Simulation summary

## a Ge dangling bond (backed by three Si) near the interface of SiO2 on relaxed Si0.75Ge0.25(001), 0.5 Å into the Si0.75Ge0.25 from interface 2, total charge 0, reaction: Ge• + H2 → Ge-H + H
r2SCAN results
remark: one path at one site in one model; the released atom ends up bonded, not free; the reactants have a lower arrangement; the same calculation in HSE06 missed its lab check
initial-state energy relative to the isolated neutral dangling bond and gas-phase H$_{2}$: 0.77 eV

## bare NiAl(110), N atom (bonded to H, N and C) of intact adsorbed benzotriazole, coverage 1.08 per nm²
RPBE ΔSCF on r2SCAN+rVV10 geometries results
remark: not checked against measurements
core-level N 1s binding-energy shift (relative to N bonded to H, C and N in gaseous benzotriazole, after adding the adsorbate-free surface's work function): -1.17 eV

## gaseous ZnEt(vinyl), name: ethyl(vinyl)zinc
ωB97M-V//ωB97X-D3(BJ) results
E(cation//cation) − E(cation//neutral): -0.50 eV

## amorphous multicomponent oxide with In, Ga and Zn cations in a mole ratio of 1:3:2, Ga atom (bonded to 4 O at 1.83 to 1.88 Å) (the higher in coupling of 2 such), defect-free, quenched sample 1
HSE06 on r2SCAN geometries results
remark: such values missed their lab check; a learned potential made the glass
⁷¹Ga NMR quadrupolar coupling parameter C_Q: -15.4 MHz

## clean (0001) surface of cobalt, reaction Ru(dmbd)(CO)3 → Ru(CO)3* + dmbd* (Ru(dmbd)(CO)3 = tricarbonyl(2,3-dimethylbutadiene)ruthenium), 0.84 nm² cell
optB88-vdW//r2SCAN+rVV10 results
remark: not checked against measurements
ΔE, separated reactants → adsorbed products: -2.57 eV

## amorphous multicomponent oxide with In, Ga and Zn cations in a mole ratio of 2:1:1, Zn atom (bonded to 3 O; to 4 O without the defect; 2.26 Å from the defect) at an O vacancy (charge 0; the missing O was bonded to 2 In and 2 Zn; nearest metals In at 1.3 Å, In at 1.8 Å, Zn at 2.3 Å, Zn at 2.7 Å and Ga at 3.5 Å)
r2SCAN results
remark: such values missed their lab check; a learned potential made the glass; includes a lasting rearrangement of the glass
QCC C_Q for Zn-67: 47.6 MHz
asymmetry parameter η of the electric field gradient tensor: 0.48

## amorphous In$_{2}$O$_{3}$ (a-In$_{2}$O$_{3}$), O atom (bonded to 3 In; 2.95 Å from the defect) at an O vacancy (charge 0; the missing O was bonded to 3 In; nearest metals In at 1.5 Å, In at 2.0 Å, In at 2.3 Å, In at 3.4 Å and In at 3.6 Å)
HSE06 on r2SCAN geometries results
remark: such values missed their lab check; a learned potential made the glass; it may ionize in a larger cell
¹⁷O QCC (C_Q): 5.41 MHz

## Si0.5Ge0.5(100)-(2×1), with one H on each dimer atom, etch step (*Ge)(*GeH)(*Si)Si(OH) + H2O(g) + H2O(g) → (*Ge)(*GeH)Si(OH)2 + *SiH + H2O(g) (H2O breaking the Si-Si back bond, with a second H2O as the proton's relay), at the Si that starts bonded to O at 1.66, Si at 2.36, Ge at 2.41 and Ge at 2.47 Å, whose 2.36 Å bond breaks, 1.22 nm² cell
transition-state theory on r2SCAN+rVV10 results
remark: this method missed its lab check on barriers; one random arrangement of the alloy
decadic logarithm of the barrier-crossing rate constant in s⁻¹ from the adsorbed state at 25 °C: -13.0
decadic logarithm of the barrier-crossing rate constant in s⁻¹ from the adsorbed state at 250 °C: -2.9
decadic logarithm of the barrier-crossing rate constant in s⁻¹ from the adsorbed state at 600 °C: 2.5